Calculated properties

We ran scalar-relativistic PBE0 on an isolated pair of neutral Mg and Cl atoms (lowest electronic state found, relative to the separate atoms) (remark: not checked against measurements) and found that its interaction energy at a separation of 1.5 Å is 5.284 eV, its interaction energy at a separation of 1.6 Å is 1.943 eV, its interaction energy at a separation of 1.8 Å is -1.691 eV and its interaction energy at a separation of 2 Å is -3.060 eV. We ran scalar-relativistic r2SCAN on a pair of neutral Ne and W atoms in vacuum (lowest electronic state found, relative to the separated-atom limit) (remark: not checked against measurements) and found that its interaction energy at a separation of 0.6 Å is 586.8 eV and its interaction energy at a separation of 0.7 Å is 330.9 eV. We ran scalar-relativistic LDA on a pair of neutral Se and Mo atoms in vacuum (lowest electronic state found, relative to the separated-atom limit) (remark: not checked against measurements) and found that its interaction energy at a separation of 0.7 Å is 664.9 eV, its interaction energy at a separation of 0.8 Å is 408.3 eV, its interaction energy at a separation of 0.9 Å is 259.3 eV, its interaction energy at a separation of 1 Å is 166.1 eV, its interaction energy at a separation of 1.1 Å is 106.3 eV and its interaction energy at a separation of 1.2 Å is 67.97 eV. When a pair of neutral V and Cs atoms in vacuum (lowest electronic state found, relative to the separated-atom limit) is calculated with scalar-relativistic LDA (remark: not checked against measurements), the interaction energy at a separation of 0.7 Å is 638.1 eV, the interaction energy at a separation of 0.8 Å is 401.0 eV, the interaction energy at a separation of 0.9 Å is 262.3 eV, the interaction energy at a separation of 1 Å is 172.3 eV, the interaction energy at a separation of 1.1 Å is 112.5 eV and the interaction energy at a separation of 1.2 Å is 75.32 eV. We ran scalar-relativistic LDA on a pair of neutral Ti and Ta atoms in vacuum (lowest electronic state found, relative to the separated-atom limit) (remark: not checked against measurements) and found that its interaction energy at a separation of 0.3 Å is 8994.4 eV, its interaction energy at a separation of 0.35 Å is 5988.0 eV, its interaction energy at a separation of 0.4 Å is 4082.0 eV, its interaction energy at a separation of 0.45 Å is 2839.5 eV, its interaction energy at a separation of 0.5 Å is 2025.5 eV and its interaction energy at a separation of 0.6 Å is 1099.6 eV. We ran scalar-relativistic MP2 on a pair of neutral Li and Pt atoms in vacuum (lowest electronic state found, relative to the separated-atom limit) (remark: not checked against measurements; lacks spin-orbit coupling, which matters here) and found that its interaction energy at a separation of 0.7 Å is 122.9 eV, its interaction energy at a separation of 0.8 Å is 73.38 eV, its interaction energy at a separation of 0.9 Å is 44.01 eV, its interaction energy at a separation of 1 Å is 26.26 eV, its interaction energy at a separation of 1.1 Å is 15.51 eV and its interaction energy at a separation of 1.2 Å is 8.970 eV. We ran scalar-relativistic LDA on an isolated pair of neutral B and V atoms (lowest electronic state found, relative to the separate atoms) (remark: not checked against measurements) and found that its interaction energy at a separation of 0.1 Å is 8460.2 eV, its interaction energy at a separation of 0.125 Å is 5939.3 eV, its interaction energy at a separation of 0.15 Å is 4379.2 eV, its interaction energy at a separation of 0.2 Å is 2581.1 eV, its interaction energy at a separation of 0.25 Å is 1616.5 eV and its interaction energy at a separation of 0.3 Å is 1061.3 eV. When an isolated pair of neutral Fe and Kr atoms (lowest electronic state found, relative to the separate atoms) is calculated with scalar-relativistic Hartree-Fock (remark: not checked against measurements), the interaction energy at a separation of 0.25 Å is 9672.3 eV, the interaction energy at a separation of 0.3 Å is 6387.7 eV, the interaction energy at a separation of 0.35 Å is 4286.9 eV, the interaction energy at a separation of 0.4 Å is 2926.6 eV, the interaction energy at a separation of 0.45 Å is 2077.9 eV and the interaction energy at a separation of 0.5 Å is 1529.6 eV. When a pair of neutral H and La atoms in vacuum (lowest electronic state found, relative to the separated-atom limit) is calculated with scalar-relativistic MP2 (remark: not checked against measurements), the interaction energy at a separation of 0.05 Å is 10549.6 eV, the interaction energy at a separation of 0.07 Å is 6580.2 eV, the interaction energy at a separation of 0.15 Å is 1948.3 eV, the interaction energy at a separation of 0.2 Å is 1166.0 eV, the interaction energy at a separation of 0.25 Å is 748.1 eV and the interaction energy at a separation of 0.3 Å is 501.2 eV. We ran scalar-relativistic MP2 on a pair of neutral H and Zr atoms in vacuum (lowest electronic state found, relative to the separated-atom limit) (remark: not checked against measurements) and found that its interaction energy at a separation of 0.05 Å is 7663.7 eV, its interaction energy at a separation of 0.07 Å is 4800.5 eV, its interaction energy at a separation of 0.1 Å is 2816.0 eV, its interaction energy at a separation of 0.125 Å is 1958.7 eV, its interaction energy at a separation of 0.15 Å is 1423.0 eV and its interaction energy at a separation of 0.2 Å is 825.0 eV. We ran scalar-relativistic PBE0 on a pair of neutral Li and Pb atoms in vacuum (lowest electronic state found, relative to the separated-atom limit) (remark: not checked against measurements; lacks spin-orbit coupling, which matters here) and found that its interaction energy at a separation of 2.2 Å is -0.957 eV. We ran scalar-relativistic MP2 on a pair of neutral Ne and Cd atoms in vacuum (lowest electronic state found, relative to the separated-atom limit) (remark: not checked against measurements) and found that its interaction energy at a separation of 1.8 Å is 3.084 eV, its interaction energy at a separation of 2 Å is 1.553 eV, its interaction energy at a separation of 2.2 Å is 0.815 eV, its interaction energy at a separation of 2.4 Å is 0.434 eV, its interaction energy at a separation of 2.6 Å is 0.229 eV and its interaction energy at a separation of 2.8 Å is 0.116 eV. We ran scalar-relativistic Hartree-Fock on an isolated pair of neutral Ba and Pt atoms (lowest electronic state found, relative to the separate atoms) (remark: not checked against measurements; lacks spin-orbit coupling, which matters here) and found that its interaction energy at a separation of 2 Å is 2.021 eV and its interaction energy at a separation of 2.2 Å is -0.107 eV. When a pair of neutral P and Mo atoms in vacuum (lowest electronic state found, relative to the separated-atom limit) is calculated with scalar-relativistic MP2 (remark: not checked against measurements), the interaction energy at a separation of 0.5 Å is 1188.8 eV, the interaction energy at a separation of 0.6 Å is 678.5 eV, the interaction energy at a separation of 0.7 Å is 419.0 eV, the interaction energy at a separation of 0.8 Å is 268.0 eV, the interaction energy at a separation of 0.9 Å is 171.4 eV and the interaction energy at a separation of 1 Å is 108.0 eV. We ran scalar-relativistic LDA on an isolated pair of neutral Xe and Ba atoms (lowest electronic state found, relative to the separate atoms) (remark: not checked against measurements) and found that its interaction energy at a separation of 0.8 Å is 808.4 eV, its interaction energy at a separation of 0.9 Å is 525.6 eV, its interaction energy at a separation of 1 Å is 350.5 eV, its interaction energy at a separation of 1.1 Å is 242.6 eV, its interaction energy at a separation of 1.2 Å is 172.8 eV and its interaction energy at a separation of 1.3 Å is 125.3 eV. When a pair of neutral B and In atoms in vacuum (lowest electronic state found, relative to the separated-atom limit) is calculated with scalar-relativistic ωB97M-V (remark: not checked against measurements), the interaction energy at a separation of 0.4 Å is 971.1 eV, the interaction energy at a separation of 0.45 Å is 718.1 eV, the interaction energy at a separation of 0.5 Å is 543.4 eV, the interaction energy at a separation of 0.6 Å is 314.3 eV, the interaction energy at a separation of 0.7 Å is 183.4 eV and the interaction energy at a separation of 0.8 Å is 110.5 eV.